First-principles data

compound  space group  case  method  remark  result
ZrPd2Al5(100) slab  I4/mmm  10.2 Å thin film  r2SCAN meta-GGA  -  surface energy σ 1.71 J/m2
Sc3PtGa5  P-62m  -  r2SCAN meta-GGA  -  unit-cell edge length a 6.646 angstrom; c-axis length 4.094 angstrom
CsRb4Br5  Immm  (001) surface, 12.2 Å film  r2SCAN+D4+SOC  doubtful: it includes the strain energy of another functional's geometry  surface energy σ 0.25 J/m2
In6P5As  Pmm2  neutral P vacancy (site 3 of 3), 24-atom cell  SOGGA  -  computed electronic gap between occupied and empty levels 0.000 eV
Rb4CaCdSn2  C2/m  -  r2SCAN meta-GGA  -  mean atomic volume 45.8 Å³/atom
2H-tantalum diselenide  P63/mmc  -  DFT-LDA  -  average DOS within approximately ±0.4 eV of the Fermi level 0.673 states/eV per atom
Mg3Pb4Se7  C2/m  neutral Mg vacancy defect (site 1 of 2), vs. pure elements, 42 atoms/cell  PET-OMAD-S (machine-learned potential)  -  E_form 2.62 eV
La2Pd6Sn(10-10) slab  P-3m1  9.9 Å thin film  PET-OMAD-S (machine-learned potential)  -  surface energy σ 1.16 J/m2
ordered CaNi2P0.5As1.5  C222  -  DFT (PBEsol)  -  average DOS within approximately ±0.4 eV of the Fermi level 0.572 states/eV per atom
Mn3Fe4  R3m  -  MACE-MPA-0 (machine-learned potential)  not the ground state  mean atomic volume 10.8 Å³/atom
Mn2IrCo3Ga2  P-4m2  neutral Ga-on-Ir antisite, 32-atom cell, from the pure elements  PET-OMat-S (machine-learned potential)  -  E_form 0.87 eV
Fe5Co4(110) slab  I4/mmm  11.9 Å thin film  r2SCAN meta-GGA  -  average DOS within approximately ±0.2 eV of the Fermi level 0.532 states/eV per atom; spin polarization near the Fermi level -55.60 %; largest local spin magnetic moment μ_spin 3.064 Bohr magnetons
In8N3As5  I-4m2  neutral As vacancy defect (site 1 of 2), supercell of 32 atoms  r2SCAN meta-GGA  -  mean outward displacement of first-shell atoms from the defect site -0.098 angstrom; max. displacement of host atoms 0.495 angstrom
Sc3CoIn2  P4/mmm  neutral Sc vacancy defect (12-fold site), supercell of 24 atoms  r2SCAN meta-GGA  doubtful  average DOS within approximately ±0.4 eV of the Fermi level 0.420 states/eV per atom
GeSi13  P1  neutral antisite Ge on the Si sublattice (site 7 of 7), supercell of 42 atoms  r2SCAN meta-GGA  -  mean outward displacement of first-shell atoms from the defect site 0.034 angstrom; max. displacement of host atoms 0.034 angstrom
Ga2AlAsSb2  C222  -  DFT (PBEsol)  -  heat of formation -0.18 eV atom⁻¹
ordered Cd0.25Zn0.75S  Pmn21  -  DFT-LDA  -  mean atomic volume 20.3 Å³/atom
BaSnNb2O8  P-1  neutral Nb vacancy defect, vs. pure elements, 36 atoms/cell  BLYP  doubtful: it includes the strain energy of another functional's geometry  E_form 12.97 eV
tantalum disilicide  P3112  Ta-site Al, 1/9 substitution  r2SCAN meta-GGA  -  substitution energy 3.22 eV
KAuCdSe2  P-1  neutral native Au interstitial, vs. pure elements, 30 atoms/cell  DFT (PBEsol)  -  E_form 1.56 eV
Au5Ag  P-6m2  -  r2SCAN meta-GGA  -  unit-cell edge length a 2.888 angstrom; c-axis length 14.52 angstrom
ordered GaTe0.125Se0.75S0.125  P3m1  neutral Se vacancy defect (site 2 of 6), vs. pure elements, 48 atoms/cell  PET-OMAD-S+D3(BJ) (machine-learned potential)  -  E_form 2.80 eV
HfZr2S3Se3  R3  sheet, 1 layer  HISS+SOC  doubtful  valence band maximum below the vacuum level 6.66 eV
Ti3Ni2Au3  P-62m  Au-site Hg, 1/9 substitution  HSE06 hybrid DFT  -  average DOS within approximately ±0.4 eV of the Fermi level 0.471 states/eV per atom